First-principles data

Task: estimate the DFT (r2SCAN) result for tetragonal niobium phosphide NbP (space group No. 109).
Answer: lowest q = 0 optical phonon frequency ν_opt (minus sign if imaginary) 182.3 1/cm

Task: estimate the PBE0 result for MoW2O9 (space group Cmmm) (-1.5% uniaxial strain along [001]).
Answer: theoretical E_g 2.02 eV

Task: estimate the DFT (PBE) result for tetragonal Fe (space group No. 139) ((001) biaxial strain, ε = -1%).
Answer: lattice strain Δd/d_0 of the (001) planes 0.803 %

Task: estimate the DFT (LDA) result for MnS2 (space group R-3m).
Answer: mean density of states in a window of roughly ±0.2 eV centred on E_F 0.473 states/eV per atom, mean Fermi velocity ⟨v_F⟩ 2.528 10⁵ m/s, spin polarization ratio near the Fermi energy -16.65 % and max. atomic spin moment m_s 2.595 μ_B
Measurements on MnS2 (pyrite, Pa-3) find an ordered moment of 5 μB (for Mn).

Task: estimate the PW91 result for rhombohedral InGaNAs (space group No. 160) (uniaxial [0001] strain of +2%, laterally clamped).
Answer: mean density of states in a window of roughly ±0.2 eV centred on E_F 0.122 states/eV per atom

Q: What does rVV10 give for AuSb2GaTe5 (space group P-3m1) (+3% shear strain between [0001] and [1-100])?
A: The mean density of states in a window of roughly ±0.4 eV centred on E_F is 0.477 states/eV per atom, the strain energy E_s is 1.311 meV per atom and the shear stress is 0.470 GPa.

Q: What does PET-OMat-S (machine-learned potential) give for tetragonal Ag-Ga compound AgGa₂ (space group No. 123)?
A: The lowest q = 0 optical phonon frequency ν_opt (minus sign if imaginary) is 40.09 1/cm.

Task: estimate the CHGNet 0.3.0 (machine-learned potential) result for rhombohedral Rh-Co compound RhCo (space group No. 166) ((0001) biaxial strain, ε = +3%).
Answer: strain energy E_s 22.41 meV per atom and average in-plane stress (σ_xx + σ_yy)/2 (tensile > 0) 9.218 GPa

Task: estimate the optB88-vdW result for orthorhombic hafnium titanium nitride HfTiN (space group No. 65) (-0.5% [100] uniaxial strain).
Answer: cell volume per atom 13.8 Å³/atom

Q: What does PBE+D3(BJ) give for hexagonal Al₂SeS (space group No. 187) ((0001) biaxial strain, ε = +1.6%)?
A: The lattice strain Δd/d_0 of the (0001) planes is -0.853 %.

Task: estimate the DFT (PBEsol) result for an atomically thin sheet of In₂SeS (under an in-plane biaxial strain of +2%) (remark: doubtful).
Answer: electron affinity 4.99 eV

Q: What does DFT (PBEsol) give for orthorhombic indium gallium aluminum antimonide InGaAl₂Sb₄ (space group No. 25) (external pressure of 1 GPa)?
A: The theoretical E_g is 0.47 eV.

Q: What does DFT (LDA) give for tetragonal rubidium copper magnesium fluoride RbCuMgF₄ (space group No. 123) (remark: doubtful: it includes the strain energy of another functional's geometry)?
A: The ΔH_f is -2.50 eV atom⁻¹.

Task: estimate the DFT (PBEsol) result for tetragonal Th-Cu-Sn compound ThCu₂Sn₂ (space group No. 129) ((001) biaxial strain, ε = -2%).
Answer: mean density of states in a window of roughly ±0.2 eV centred on E_F 0.263 states/eV per atom, strain energy E_s 6.981 meV per atom and average in-plane stress (σ_xx + σ_yy)/2 (tensile > 0) -2.945 GPa

Q: What does DFT (PBE) give for monoclinic Ni-Cu-In-Bi compound Ni₃Cu₃InBi (space group No. 6) ((001) biaxial strain, ε = +1%)?
A: The mean density of states in a window of roughly ±0.2 eV centred on E_F is 0.523 states/eV per atom.

Task: estimate the r2SCAN+rVV10 result for trigonal yttrium aluminum nitride YAl₂N₃ (space group No. 164).
Answer: ΔH_f -1.42 eV atom⁻¹